First-principles data

r²SCAN+rVV10 gives layered hexagonal (held flat) GaN with Gd on 33.3% of the cation sites (clamped to the wurtzite phase's (0001) plane at 0% biaxial strain, one quasi-random Ga32Gd16N48 cell) (remark: not checked against measurements) an a-axis lattice parameter of 3.404 Å and a c of 5.328 Å.
TASK gives In interstitial near the amorphous Al2O3/amorphous InGa3Zn2O8 interface (4.9 Å from interface 2 in a-Al2O3, bonded to 5 O for q = +3 and to 2 O for q = +1) (remark: one site in one model; includes a wider rearrangement of the stack; the defect moves or rebonds away from this site; the same calculation in HSE06 missed its lab check) a +3/+1 CTL referenced to the VBM of amorphous InGa3Zn2O8 of 2.27 eV.
HSE06 hybrid DFT gives the H-La pair (H(i)–La(Al)) in alpha-Al2O3 [No. 167] (minimum-energy configuration at every charge state) (remark: not checked against measurements) a relaxation volume in charge state -1 with the Fermi level at the valence band maximum of 23.6 Å^3, a V_rel (q = -1, EF = CBM) of 15.3 Å^3, a sensitivity of the defect formation energy to biaxial tensile strain in the (001) plane, charge state -1, electron chemical potential at the VBM of -949 meV/%, a lowest slope of formation energy vs. tensile strain among defect orientations, uniaxial stress along [100], charge -1, Fermi level at the valence band maximum of -416 meV/% and an upper limit over orientations of the formation energy vs. tensile strain slope, uniaxial stress along [100], charge -1, Fermi energy at the valence band edge of -261 meV/%.
rev-vdW-DF2 gives the band of the Si-O stretch of O bonded to Hf and Si (mixed with the bend of OH bonded to Hf and Si; the higher in wavenumber of 2 such; one mode per cell) at the reacting site after the step O-H* + O-Hf(OH)3* → (O)2Hf(OH)2* + H2O (earlier: HfCl4 binds at O-H and loses Cl as HCl, then H2O replaces the grafted group's Cl with OH, releasing HCl (three times)) on amorphous SiO2 with 4.1 OH per nm² (1.5 nm² cell) (remark: such values missed their lab check in r2SCAN+rVV10; one small patch, and a learned potential made the glass; the product may have lower forms) an ω_harm of 1051 cm^-1.
RPBE//rev-vdW-DF2 predicts that PtF6* + Si(CH3)3* → PtF5* + SiF(CH3)3* on Pt(111) (remark: the saddle is only one stage's, and another may be higher; a lower minimum lies just before the saddle; DFT didn't follow the whole path) has an activation barrier from reactants adsorbed at infinite separation of 0.76 eV.
r2SCAN meta-GGA predicts that Mg on Ga's site next to Zn on Ga's site in wurtzite GaN [P63mc] (net spin 1 μB at charge -1 and 0 μB at charge -2) (remark: the pair isn't bound at some charges; this method missed its lab check) has a charge-state transition level (-1/-2) referenced to the VBM of 0.71 eV and a charge-state transition level (-1/-2) under the CBM of 1.65 eV.
HSE06 hybrid DFT predicts that the C–vacancy pair (V(Ge)–C(Ge)) in Ge (at the measured lattice, charge -1, spin 1/2, about Cs symmetry, nucleus: Ge with 4 Ge at 2.44 to 2.48 Å, 3.55 Å from the atom with the most spin) (remark: sensitive to the k-mesh; the isotropic part lacks core polarization) has an isotropic ⁷³Ge hyperfine constant of -13.9 MHz and an anisotropic ⁷³Ge hyperfine coupling constant b (A∥ = a + 2b) of -2.74 MHz.
rev-vdW-DF2 predicts that additional H adatom on Ir(211) already carrying 5.5 H atoms/nm² (1.09 nm² surface supercell) (remark: this method missed its lab check on clean surfaces) has an E_form (ref. H2(g)) of -0.43 eV and a ΔE_ads relative to the clean surface (positive = weaker adsorption) of 0.33 eV.
DD-r²SCAN predicts that the N-N pair (N(O)–N(O)) in monoclinic HfO2 [No. 14] (O sites with 4 Hf ligands, mean bond length 2.20 Å, and 4 Hf ligands, mean bond length 2.20 Å, net spin moment 0 μB when the charge is 0 and 1 μB when it is -1, metastable geometry at charge 0) (remark: one charge is never the lowest (negative U)) has a charge-state transition level (0/-1) referenced to the VBM of 3.05 eV and a charge-state transition level (0/-1) under the CBM of 3.53 eV.
ωB97M-V/SMD//B3LYP-D4 gives the aqueous cleavage of the Si-O bond of SiF-O at a corner of the prism Si6O9, on the edge between its two triangles, whose other corners bear H (a cluster model of SiO2) by water (helped by H3PO4) (plus 3 explicit H2O, etchant conc. 1 M, proceeding associatively) (remark: this method missed its lab check; the change with temperature is unreliable) a ΔG‡(80 °C, largest rise from reactants or any earlier minimum) of 83.4 kJ mol⁻¹, a log10 of the pseudo-first-order Eyring rate constant per bond in s⁻¹ at 80 °C and 1 mol/L etchant of 0.5, a ΔG‡(160 °C, largest rise from reactants or any earlier minimum) of 100.7 kJ mol⁻¹ and a log10 of the pseudo-first-order Eyring rate constant per bond in s⁻¹ at 160 °C and 1 mol/L etchant of 0.8.
r²SCAN with semicore states predicts that the 48 Ga atoms in In-Ga-O in the amorphous phase (In:Ga at. ratio 1:2) (defect-free quenched configuration #8) (remark: such values missed their lab check; a learned potential made the glass) has an absolute gallium-71 quadrupolar coupling C_Q averaged over all gallium atoms of 18.3 MHz, a magnitude of the ⁷¹Ga quadrupole coupling constant C_Q averaged over the 31 atoms with 4 O nearest neighbors of 17.6 MHz and a magnitude of the ⁷¹Ga quadrupole coupling constant C_Q averaged over the 15 atoms with 5 O nearest neighbors of 20.4 MHz.
r2SCAN meta-GGA predicts that an N vacancy with added H near the interface of Si3N4 on the polar faces of GaN (1.2 Å into the amorphous Si3N4 from interface 1, the Ga face, (0001), of GaN against Si3N4) (remark: one site in one model; the passivant doesn't stay bonded at the defect; not checked against measurements) has a passivation reaction energy relative to H2 molecules, with the Fermi level at GaN midgap (negative if exothermic) of -0.37 eV.
TASK on r²SCAN+rVV10 geometries predicts that a shorted capacitor of polar (Pca21) Hf0.5Zr0.5O2 (001) between IrAl(110) electrodes (8 cation planes thick, ordered alloy, CsCl-type IrAl strained to fit the film, abrupt single-domain model, polarization counted from cubic fluorite) (remark: not checked against measurements) has an electric field across the film thickness (negative when opposing the polarisation) of 1.6 MV/cm.
LAK ΔSCF on r²SCAN geometries predicts that a Ta atom (bonded to 1 O at 2.03 Å and 4 N at 2.15 to 2.27 Å; 2.3 Å from the defect's centre; in the electrode's outer plane) at an N vacancy (in the electrode's outer plane) in a stack of amorphous Al2O3 between TaN(001) electrodes with 4.8 more O per nm² (remark: atoms' shifts narrowly missed their lab check; one small model of the interface; the stack has a lower, rebuilt form) has a Ta 4f core-level shift (CLS) referenced to the same atom in the defect-free cell of -0.40 eV.
r2SCAN meta-GGA gives a free-standing (0001) slab, 1.3 nm thick, of TaN [No. 187] (9-atomic-layer slab, Ta termination on both surfaces, ordered Cl overlayer adsorbed on the upper one at a coverage of 6.7 atoms/nm², 300 K, current ∥ [1-100]) (remark: not checked against measurements; a slightly lower magnetic state may exist; the adsorbed atoms are so close that they probably repel and overlap; for the clean film: magnetic here, unlike the bulk, perhaps spuriously; for the clean film: functionals differ widely on its moments; for the clean film: not relaxed again in its lowest spin state; for the clean film: another spin state competes) a ballistic conductance relative to the clean film along the same crystal direction of 0.761.
r²SCAN+rVV10 gives the reaction Ge2H6(g) → Ge2H5* + H* (dissociative adsorption) at the two atoms of the upper terrace's last dimer (bare Si and bare Si) on H-covered Si(001)-(2×1) with rebonded SB step edges, apart from the reacting sites (surface cell area 4.73 nm²) (remark: not checked against measurements) a reactant adsorption energy (negative if bound) of -0.38 eV and a reaction energy from separated reactants to product of -2.56 eV.
DFT (PBEsol) predicts that layered hexagonal (held flat) AlN with Mg on 8.33% of the cation sites and Si on 8.33% of the cation sites (clamped to the wurtzite phase's (0001) plane at -3% biaxial strain, one quasi-random Al40Mg4Si4N48 cell) (remark: not checked against measurements) has an a-axis lattice parameter of 3.025 Å and a c of 4.645 Å.
r²SCAN with a full core hole gives an O atom (neighbours In at 2.05 Å (which has 4 O), In at 2.07 Å (5 O), In at 2.12 Å (5 O); 2.22 Å from the defect) at an O vacancy (charge +2; the missing O was bonded to 2 In and 2 Ga; nearest metals In at 2.2 Å, In at 2.5 Å, Ga at 2.5 Å, Ga at 2.6 Å and In at 3.0 Å) in amorphous In-Ga-Zn oxide (In:Ga:Zn = 2:1:1) (1 eV broadening, energy scale calibrated to ZnO's measured peak) (remark: such values missed their lab check; a learned potential made the glass; includes a lasting rearrangement of the glass) an O K-edge XANES onset energy at σ = 0.25 Mb of 531.43 eV, an O K-edge XAS intensity-weighted average energy (IWAE, 528–548 eV) of 538.51 eV, an energy of the 1st of 3 peaks in the oxygen K-edge X-ray absorption spectrum of 532.9 eV, an energy position of oxygen K-edge XANES peak 2 of 3 of 538.6 eV and an energy of the 3rd of 3 peaks in the O K-edge XAS spectrum of 546.3 eV.
HSE06//r²SCAN+rVV10 predicts that the removal of one surface atom as YF3(g) on fluorinated (111) surface of bixbyite Y2O3 with 3.1 bridging F atoms per nm², following adsorption of 0.5 HF per nm² (surface unit cell of 1.94 nm²) (remark: not checked against measurements; an upper bound) has a ΔE_removal at the most favorable site found, with any ligands drawn from the surface of 7.33 eV.
HSE06 hybrid DFT gives an Ir dopant on a Ti site in rutile (TiO2) (net magnetization 2 μB (q = +1), 1 μB (q = 0)) (remark: depends on the cell's size; the host also self-traps holes; such values missed their lab check) a spectral width of the emission at T = 0 K (h⁺ capture, initial q = 0) of 0.44 eV.
r2SCAN meta-GGA predicts that an ordered alloy with Sb on 1 of 16 Cu sites in Cu [Fm-3m] (neutral Cu15Sb cell of symmetry Im-3m, in tension along [110], other stresses relaxed) has a transverse strain along [001] at 1% tensile strain of -0.9 %, a transverse strain along [001] at 2.5% tensile strain of -2.3 %, a transverse strain along [001] at 5% tensile strain of -4.8 %, a transverse strain along [001] at 6.2% tensile strain of -6.1 %, a transverse strain along [001] at 7.5% tensile strain of -7.4 % and a transverse strain along [001] at 8.1% tensile strain of -8.2 %.
rev-vdW-DF2 predicts that the reaction SiH3CH3* → CH3* + SiH3* on Si-terminated MnP-type RhSi(011) (axes b < a < c) precovered with 4.4 PF3 per nm² (1.58 nm² surface supercell) (remark: this method missed its lab check on clean surfaces' barriers; only an estimate, as no saddle converged; it binds differently on the clean surface) has a transition-state energy relative to that on the clean surface, both referenced to the gas phase of 0.63 eV.
HSE06 hybrid DFT predicts that Zn in an interstitial position in CdTe has a nearest-neighbour Zn–Te distance, charge state +2 of 2.72 Å and a nearest-neighbour Zn–Cd distance, charge state 0 of 2.82 Å.
harmonic transition-state theory on rev-vdW-DF2 predicts that CH3CH(CH3)N* dissociating to CH3C(CH3)N* + H* on Al/Cu-terminated θ-CuAl2(101) (remark: this method missed its lab check on barriers) has a log₁₀ of the forward rate constant kf (s⁻¹) at 200 °C of 0.6, a log₁₀ of the forward rate constant kf (s⁻¹) at 300 °C of 2.8, a log₁₀ of the forward rate constant kf (s⁻¹) at 400 °C of 4.3 and a lg(k_rev/s⁻¹) at 300 °C, site-normalised, unit coverages of 4.9.